First-principles data

Formula	Space group	Case	Theory	Result	experimental value
Cs2CdCrCl6	#123	-	r2SCAN+rVV10	magnetic moment 0.4 μB/atom	-
KAuTe4	#13	-	r2SCAN+rVV10	cell volume per atom 35 Å³ per atom	-
MgBeAlB13	C2/m	-	r2SCAN	E_form 0.0 eV atom⁻¹	-
Cs2CuFeCl6	#139	-	r2SCAN+U+rVV10	calculated E_g (direct) 0.47 eV	-
Sc3CNCl2	#160	-	r2SCAN+rVV10	cell volume per atom 16 Å³ per atom	-
LiCuFe4O8	C2/m	-	r2SCAN	maximum local magnetic moment 3.78 μB; magnetization 0.16 T; abs(P(E_F)) 3 %; min(E_non-FM) − E_FM -271 meV per magnetic atom	-
RbMnClF4	#123	-	r2SCAN+U	calculated E_g 1.1 eV	-
BeSiO3	#73	-	HSE06	magnetic moment 0.0 μB/atom	-
Ba2Ni3Pd12Ag2	R-3m	no spin	r2SCAN	modulus of rigidity (G) 42 GPa; Young's modulus of elasticity 113 GPa	-
Na2MoO4	#70	-	r2SCAN	calculated E_g (direct) 4.59 eV	Na2MoO4 (Fd-3m): optical gap 4.57 eV (absorption edge from [F(R)hv]^2 plot, UV-Vis diffuse reflectance)
Mn2TaO6	#102	-	r2SCAN+U	E_form -2.4 eV atom⁻¹	-
NaTi2Cl6	Fdd2	-	PBE	D_calc 2.51 g/cm^3; energy above the convex hull of competing phases 49 meV per atom; cohesive energy 3.87 eV atom⁻¹; DOS at the Fermi level 0.56 per eV per atom	-
LiInP2Se6	#5	-	HSE06	calculated E_g 2.0 eV	-
Rb3LuV2O8	#164	-	r2SCAN+rVV10	compression modulus 55 GPa	-
V11Ga5	#97	-	PBE	E_form -0.1 eV atom⁻¹	-
RbKMnFe4O9	P-1	-	r2SCAN+U	maximum local magnetic moment 3.97 μB; magnetization 0.16 T; min(E_non-FM) − E_FM -179 meV per magnetic atom	-
LiNi3Fe2O8	#8	-	r2SCAN	maximum local magnetic moment 3.56 μB; magnetization 0.00 T; min(E_non-FM) − E_FM -108.1 meV per magnetic atom	-
Hf3Ru2Pt7	#123	-	r2SCAN	E_form -1.0 eV atom⁻¹	-
Li5Mn2CoP2H6	C2/m	-	r2SCAN	E_form -0.5 eV atom⁻¹	-
LiAuCl2	P2/c	-	r2SCAN	E_form -1.2 eV atom⁻¹	-
MnV2O7	#12	-	r2SCAN+U	D_calc 2.40 g/cm^3; energy above the convex hull of competing phases 59 meV per atom	-
Ni6U2O11	P4/mmm	-	r2SCAN+U	D_calc 7.15 g/cm^3; energy above the convex hull of competing phases 54 meV per atom	-
Na2Mn5As4	#121	-	r2SCAN+rVV10	E_form -0.5 eV atom⁻¹	-
KIrSe2	#194	-	PBE	calculated E_g (direct) 1.00 eV	-
LiTeO2Br	#11	-	the RPA on the volume (on PBEsol's orbitals)	equilibrium volume V_0 within the random phase approximation (RPA) 17.20 Å³ per atom	-
SrEuRh4As4	P4/mmm	-	r2SCAN	maximum local magnetic moment 6.85 μB; magnetization 0.00 T; abs(P(E_F)) 0.0 %; min(E_non-FM) − E_FM -2 meV per magnetic atom	-
perovskite CdVO3	-	-	r2SCAN	D_calc 6.65 g/cm^3; energy above the convex hull of competing phases 44 meV per atom; cohesive energy 4.94 eV atom⁻¹; DOS at the Fermi level 0.26 per eV per atom	-
YbGe2	#191	-	r2SCAN	E_form -0.5 eV atom⁻¹	-
Tl2SnTeBr2	P3m1	-	r2SCAN	E_form -0.7 eV atom⁻¹	-
Mn3F8	#5	-	r2SCAN+U	cell volume per atom 14 Å³ per atom	-
Ba2BiPaO6	R-3	-	r2SCAN	D_calc 7.71 g/cm^3; energy above the convex hull of competing phases 6 meV per atom; cohesive energy 5.94 eV atom⁻¹	-
C5H10PN	#1	-	r2SCAN+D4	E_latt 67.9 kJ mol⁻¹; lattice energy E_latt excluding the dispersion term 33.1 kJ mol⁻¹	-